| Compound | System | Theory | Remark | Result |
|---|---|---|---|---|
| 8-formula-unit anatase TiO$_2$ supercell with 1 Zr substituted for Ti | (101) epitaxial film at a biaxial misfit strain of +2%, P1 phase | r²SCAN+rVV10 | not checked against measurements | mean distance between titanium and its coordinating neighbours 1.956 Å; shortest bond distance involving titanium 1.879 Å; ECN of Ti 5.8; maximum atomic displacement of Ti relative to its ideal position 0.11 Å; mean distance between zirconium and its coordinating neighbours 2.073 Å; shortest bond distance involving zirconium 2.033 Å |
| anatase-type TiO$_2$ containing 1 oxygen vacancy and 2 Ti-site B for every 16 formula units | most stable ordering identified (P-1), optimized at zero stress | r²SCAN+rVV10 | not checked against measurements | mean distance between titanium and its coordinating neighbours 1.931 Å; ECN of Ti 5.6; mean distance between boron and its coordinating neighbours 1.372 Å; ECN of B 3 |
| Sn-doped rutile TiO$_2$ (1 Sn replacing Ti in 8 formula units) | epitaxial (101) film fully strained on RuO$_2$, P-1 phase | r²SCAN+rVV10 | not checked against measurements; for one orientation of the dopants | mean distance between titanium and its coordinating neighbours 1.946 Å; shortest bond distance involving titanium 1.913 Å; ECN of Ti 6; maximum atomic displacement of Ti relative to its ideal position 0.06 Å; mean distance between tin and its coordinating neighbours 2.028 Å; shortest bond distance involving tin 2.003 Å |
| 8-formula-unit anatase TiO$_2$ cell containing 1 Al_Ti and 1 Cl_O | most stable configuration found, fully relaxed cell, P1 symmetry | r²SCAN+rVV10 | not checked against measurements | mean distance between titanium and its coordinating neighbours 1.939 Å; ECN of Ti 5.5; mean distance between aluminum and its coordinating neighbours 1.897 Å; ECN of Al 5.2 |
| La/Na co-substituted Sr$_3$Ti$_2$O$_7$ (Ruddlesden-Popper phase, 1 La and 1 Na replacing Sr in 2 f.u.) | most stable configuration found, fully relaxed cell, P1 symmetry | r²SCAN+rVV10 | not checked against measurements | mean distance between titanium and its coordinating neighbours 1.942 Å; shortest bond distance involving titanium 1.838 Å; ECN of Ti 5.8; maximum atomic displacement of Ti relative to its ideal position 0.16 Å; maximum atomic displacement of O relative to its ideal position 0.24 Å |
| Sr-substituted, oxygen-deficient TiO$_2$ (α-PbO$_2$ type, 1 Ti replaced and 1 O removed per 16 f.u.) | most stable configuration found, fully relaxed cell, P1 symmetry | r²SCAN+rVV10 | not checked against measurements; the α-PbO2-type cell is partly reconstructed; the α-PbO2-type cell's phonons weren't tested | mean distance between titanium and its coordinating neighbours 1.932 Å; ECN of Ti 5.3; mean distance between strontium and its coordinating neighbours 2.459 Å; ECN of Sr 6.3 |
| anatase TiO2 with 2 Ca for Ti and 2 O vacancies in 8 formula units | lowest arrangement found, stress-free, space group P-1 | r²SCAN+rVV10 | not checked against measurements; the anatase cell is probably only metastable; the anatase cell is partly reconstructed | mean distance between titanium and its coordinating neighbours 1.869 Å; ECN of Ti 4.4; mean distance between calcium and its coordinating neighbours 2.306 Å; ECN of Ca 5.9 |
| 8-formula-unit anatase TiO$_2$ supercell with 2 Ge substituted for Ti | one SQS realization, zero-stress geometry, s.g. C2/m | r²SCAN+rVV10 | not checked against measurements | mean distance between titanium and its coordinating neighbours 1.943 Å; shortest bond distance involving titanium 1.915 Å; ECN of Ti 6; maximum atomic displacement of Ti relative to its ideal position 0.03 Å; mean distance between germanium and its coordinating neighbours 1.894 Å; shortest bond distance involving germanium 1.883 Å |
| rutile-phase TiO$_2$ | (100) film at -2% biaxial strain, space group Pnnm | r²SCAN+rVV10 | not checked against measurements | mean distance between titanium and its coordinating neighbours 1.943 Å; shortest bond distance involving titanium 1.929 Å; ECN of Ti 6; maximum atomic displacement of Ti relative to its ideal position 0.00 Å; maximum atomic displacement of O relative to its ideal position 0.08 Å |
| α-PbO2-type TiO2 with 2 Sc for Ti and 1 W for Ti in 8 formula units | lowest arrangement found, stress-free, space group P1 | r²SCAN+rVV10 | not checked against measurements; the α-PbO2-type cell's phonons weren't tested | mean distance between titanium and its coordinating neighbours 1.931 Å; ECN of Ti 5.3; mean distance between tungsten and its coordinating neighbours 1.893 Å; ECN of W 5.5; mean distance between scandium and its coordinating neighbours 2.102 Å; ECN of Sc 5.8 |
| TiO$_2$:In,W (rutile, 2 In_Ti + 1 W_Ti in 8 f.u.) | most stable configuration found, fully relaxed cell, orthorhombic Imm2 | r²SCAN+rVV10 | not checked against measurements | mean distance between titanium and its coordinating neighbours 1.933 Å; shortest bond distance involving titanium 1.816 Å; ECN of Ti 5.3; maximum atomic displacement of Ti relative to its ideal position 0.27 Å; mean distance between tungsten and its coordinating neighbours 1.866 Å; shortest bond distance involving tungsten 1.795 Å |
| rutile cell of 8 TiO$_2$ formula units with 2 Ti replaced with Dy and 1 O atom removed | most stable configuration found, fully relaxed cell, orthorhombic Imm2 | r²SCAN+rVV10 | not checked against measurements | mean distance between titanium and its coordinating neighbours 1.904 Å; shortest bond distance involving titanium 1.763 Å; ECN of Ti 4.9; maximum atomic displacement of Ti relative to its ideal position 0.45 Å; mean distance between dysprosium and its coordinating neighbours 2.238 Å; shortest bond distance involving dysprosium 2.200 Å |
| anatase TiO2 with 2 Al for Ti and 2 Ta for Ti in 8 formula units | lowest arrangement found, stress-free, space group C222 | r²SCAN+rVV10 | not checked against measurements | mean distance between titanium and its coordinating neighbours 1.946 Å; shortest bond distance involving titanium 1.885 Å; ECN of Ti 5.9; maximum atomic displacement of Ti relative to its ideal position 0.07 Å; mean distance between tantalum and its coordinating neighbours 1.971 Å; shortest bond distance involving tantalum 1.958 Å |
| yttrium- and tantalum-doped TiO$_2$ anatase (1 Y and 1 Ta in place of titanium in 8 formula units) | most stable configuration found, fully relaxed cell, P1 symmetry | r²SCAN+rVV10 | not checked against measurements | mean distance between titanium and its coordinating neighbours 1.939 Å; shortest bond distance involving titanium 1.791 Å; ECN of Ti 5.7; maximum atomic displacement of Ti relative to its ideal position 0.29 Å; mean distance between yttrium and its coordinating neighbours 2.214 Å; shortest bond distance involving yttrium 2.137 Å |
| Si-doped rutile TiO$_2$ (1 Si replacing Ti in 8 formula units) | fully strained epitaxial (101) film on SnO$_2$, P1 phase | r²SCAN+rVV10 | not checked against measurements | mean distance between titanium and its coordinating neighbours 1.937 Å; shortest bond distance involving titanium 1.818 Å; ECN of Ti 5.1; maximum atomic displacement of Ti relative to its ideal position 0.28 Å; mean distance between silicon and its coordinating neighbours 1.746 Å; shortest bond distance involving silicon 1.695 Å |
| a (001) superlattice of rutile TiO2 and ZrO2 | 2 and 2 cation planes in turn, stress-free, space group I-4 | r²SCAN+rVV10 | not checked against measurements | mean distance between titanium and its coordinating neighbours 1.963 Å; shortest bond distance involving titanium 1.903 Å; ECN of Ti 5.8; maximum atomic displacement of Ti relative to its ideal position 0.10 Å; mean distance between zirconium and its coordinating neighbours 2.089 Å; shortest bond distance involving zirconium 2.069 Å |
| rutile-type TiO$_2$–HfO$_2$ superlattice with (110) interfaces | alternating slabs of 1 and 3 cation planes, mechanically free, Pm | r²SCAN+rVV10 | not checked against measurements | mean distance between titanium and its coordinating neighbours 1.930 Å; shortest bond distance involving titanium 1.793 Å; ECN of Ti 4.6; maximum atomic displacement of Ti relative to its ideal position 0.28 Å; mean distance between hafnium and its coordinating neighbours 2.075 Å; shortest bond distance involving hafnium 2.066 Å |
| anatase TiO2 with 1 Gd for Ti and 1 F for O in 8 formula units | lowest arrangement found, stress-free, space group Cm | r²SCAN+rVV10 | not checked against measurements | mean distance between titanium and its coordinating neighbours 1.937 Å; ECN of Ti 5.8; mean distance between gadolinium and its coordinating neighbours 2.247 Å; ECN of Gd 5.7 |
| anatase TiO2 with 1 Ba for Ti and 1 O vacancy in 8 formula units | lowest arrangement found, stress-free, space group Cm | r²SCAN+rVV10 | not checked against measurements; the anatase cell is probably only metastable; the anatase cell is partly reconstructed; functionals give different space groups | mean distance between titanium and its coordinating neighbours 1.905 Å; shortest bond distance involving titanium 1.787 Å; ECN of Ti 5.1; maximum atomic displacement of Ti relative to its ideal position 0.65 Å; mean distance between barium and its coordinating neighbours 2.708 Å; shortest bond distance involving barium 2.538 Å |
| Zn-substituted, oxygen-deficient TiO$_2$ (α-PbO$_2$ type, 1 Ti replaced and 1 O removed per 12 f.u.) | most stable configuration found, fully relaxed cell, P1 symmetry | r²SCAN+rVV10 | not checked against measurements; the α-PbO2-type cell's phonons weren't tested | mean distance between titanium and its coordinating neighbours 1.930 Å; ECN of Ti 5.3; mean distance between zinc and its coordinating neighbours 1.993 Å; ECN of Zn 5 |
| anatase TiO2 with 1 Mg for Ti and 2 interstitial H in 16 formula units | lowest arrangement found, stress-free, space group P1 | r²SCAN+rVV10 | not checked against measurements | mean distance between titanium and its coordinating neighbours 1.944 Å; shortest bond distance involving titanium 1.800 Å; ECN of Ti 5.9; maximum atomic displacement of Ti relative to its ideal position 0.13 Å; mean distance between magnesium and its coordinating neighbours 2.015 Å; shortest bond distance involving magnesium 1.953 Å |
| 16-formula-unit anatase TiO$_2$ supercell with 1 Te substituted for Ti | SG C2, stress = 0 | r²SCAN+rVV10 | not checked against measurements; functionals give different space groups | mean distance between titanium and its coordinating neighbours 1.949 Å; shortest bond distance involving titanium 1.852 Å; ECN of Ti 5.9; maximum atomic displacement of Ti relative to its ideal position 0.11 Å; mean distance between tellurium and its coordinating neighbours 2.066 Å; shortest bond distance involving tellurium 1.986 Å |
| TiO$_2$:Al,Ta (rutile, 1 Al_Ti + 1 Ta_Ti in 8 f.u.) | film orientation: (001), biaxial strain: +2%, space group: Cm, configuration: lowest in energy found | r²SCAN+rVV10 | not checked against measurements | mean distance between titanium and its coordinating neighbours 1.955 Å; shortest bond distance involving titanium 1.805 Å; ECN of Ti 5.7; maximum atomic displacement of Ti relative to its ideal position 0.18 Å; mean distance between aluminum and its coordinating neighbours 1.931 Å; shortest bond distance involving aluminum 1.893 Å |
| anatase-type TiO$_2$ containing 1 oxygen vacancy and 2 Ti-site Gd for every 8 formula units | most stable configuration found, fully relaxed cell, P1 symmetry | r²SCAN+rVV10 | not checked against measurements; the anatase cell is probably only metastable; the anatase cell is partly reconstructed | mean distance between titanium and its coordinating neighbours 1.889 Å; shortest bond distance involving titanium 1.778 Å; ECN of Ti 4.7; maximum atomic displacement of Ti relative to its ideal position 1.20 Å; mean distance between gadolinium and its coordinating neighbours 2.356 Å; shortest bond distance involving gadolinium 2.262 Å |
| Si-substituted α-PbO$_2$-type TiO$_2$ (2 Si_Ti per 8 f.u.) | one quasi-random cell, stress-free, space group Pc | r²SCAN+rVV10 | not checked against measurements; the α-PbO2-type cell's phonons weren't tested | mean distance between titanium and its coordinating neighbours 1.935 Å; ECN of Ti 5.6; mean distance between silicon and its coordinating neighbours 1.796 Å; ECN of Si 5.7 |
| a (100) superlattice of rutile TiO2 and SiO2 | 5 and 1 cation planes in turn, stress-free, space group P2/m | r²SCAN+rVV10 | not checked against measurements | mean distance between titanium and its coordinating neighbours 1.945 Å; shortest bond distance involving titanium 1.900 Å; ECN of Ti 5.9; maximum atomic displacement of Ti relative to its ideal position 0.15 Å; mean distance between silicon and its coordinating neighbours 1.816 Å; shortest bond distance involving silicon 1.755 Å |
| α-PbO$_2$-type TiO$_2$ with 1 Nd and 1 Ta both substituting for Ti per 8 formula units | most stable configuration found, fully relaxed cell, P1 symmetry | r²SCAN+rVV10 | not checked against measurements; the α-PbO2-type cell is partly reconstructed; the α-PbO2-type cell's phonons weren't tested | mean distance between titanium and its coordinating neighbours 1.942 Å; ECN of Ti 5.5; mean distance between tantalum and its coordinating neighbours 2.091 Å; ECN of Ta 7.1; mean distance between neodymium and its coordinating neighbours 2.377 Å; ECN of Nd 7.4 |
| anatase-phase TiO$_2$ with 2 Zn substituted for Ti and 2 O atoms removed in a cell of 8 formula units | most stable configuration found, fully relaxed cell, P21 symmetry | r²SCAN+rVV10 | not checked against measurements; the anatase cell is probably only metastable; the anatase cell is partly reconstructed | mean distance between titanium and its coordinating neighbours 1.877 Å; ECN of Ti 4.6; mean distance between zinc and its coordinating neighbours 2.005 Å; ECN of Zn 4.5 |
| rutile-phase TiO$_2$ | (101)-oriented film, 50% of the strain needed to match MoO$_2$, P1 symmetry | r²SCAN+rVV10 | not checked against measurements; its symmetry isn't settled | mean distance between titanium and its coordinating neighbours 1.959 Å; shortest bond distance involving titanium 1.886 Å; ECN of Ti 5.8; maximum atomic displacement of Ti relative to its ideal position 0.11 Å; maximum atomic displacement of O relative to its ideal position 0.04 Å |
| 8-formula-unit anatase TiO$_2$ cell containing 1 Er_Ti and 1 F_O | lowest arrangement found, stress-free, space group Cmm2 | r²SCAN+rVV10 | not checked against measurements | mean distance between titanium and its coordinating neighbours 1.937 Å; ECN of Ti 5.8; mean distance between erbium and its coordinating neighbours 2.194 Å; ECN of Er 5.8 |
| scandium- and tantalum-doped TiO$_2$ anatase (2 Sc and 2 Ta in place of titanium in 8 formula units) | most stable ordering identified (P-1), optimized at zero stress | r²SCAN+rVV10 | not checked against measurements | mean distance between titanium and its coordinating neighbours 1.956 Å; ECN of Ti 5.9; mean distance between scandium and its coordinating neighbours 2.067 Å; ECN of Sc 5.9; mean distance between tantalum and its coordinating neighbours 1.969 Å; ECN of Ta 5.8 |
| rutile-type TiO$_2$–HfO$_2$ superlattice with (101) interfaces | period of 1 + 1 cation planes, relaxed to zero stress, Pc symmetry | r²SCAN+rVV10 | not checked against measurements | mean distance between titanium and its coordinating neighbours 1.951 Å; shortest bond distance involving titanium 1.877 Å; ECN of Ti 5.5; maximum atomic displacement of Ti relative to its ideal position 0.14 Å; mean distance between hafnium and its coordinating neighbours 2.073 Å; shortest bond distance involving hafnium 2.061 Å |